Sc8MnFeCu6 (space group Fmmm)
functional: DFT-PBEsol
magnetization M: 0.0 μB per atom

Pu2O2S (space group P-3m1)
functional: HISS
magnetization M: 2.0 μB per atom

Co2Ni3Al2 (space group C2/m), (100) surface, thickness t = 11.2 Å
functional: DFT-PBEsol
magnetization M: 0.5 μB per atom

FePt2Ni (space group I-4m2), (100) surface, thickness t = 3.7 Å
functional: DFT-HSE06
magnetization M: 1.3 μB per atom

Ti5MnPt6 (space group Immm), (001) surface, thickness t = 17.6 Å
functional: DFT-r2SCAN
remark: doubtful
magnetization M: 0.6 μB per atom

CuC4N6 (space group P4_2/mnm)
functional: LDA+U
magnetization M: 0.1 μB per atom

CoPt2Cu (space group R3m), (11-20) surface, thickness t = 8.0 Å
functional: DFT-PBEsol
magnetization M: 0.6 μB per atom

USeTe (space group Pnma), (110) surface, thickness t = 3.7 Å
functional: DFT-PBEsol
magnetization M: 0.7 μB per atom

MgCoO3 (space group R-3), (0001) surface, thickness t = 18.0 Å
functional: r2SCAN+rVV10
magnetization M: 0.2 μB per atom

Co2Ni2Cu (space group P-3m1), (10-10) surface, thickness t = 4.3 Å
functional: PBEsol+SOC
magnetization M: 1.0 μB per atom

BaCaSrFeO6 (space group I-4)
functional: DFT-HSE06
magnetization M: 0.4 μB per atom

dhcp FeH (space group P63/mmc), (11-20) surface, 6.5 Å film
functional: DFT-HSE06
magnetization M: 1.4 μB per atom

Mn2GeBr6 (space group C2/m), freestanding sheet, number of layers: 1
functional: r2SCAN+SOC
magnetization M: 1.1 μB per atom

MoCo5 (space group P-62m), (10-10) surface, 15.1 Å film
functional: HSEsol
magnetization M: 1.5 μB per atom

SrMnGe (space group P4/nmm), (100) surface, thickness t = 7.9 Å
functional: DFT-r2SCAN
magnetization M: 1.0 μB per atom

IrNiCu2 (space group P4mm), (110) surface, thickness t = 3.7 Å
functional: MGGAC
magnetization M: 0.5 μB per atom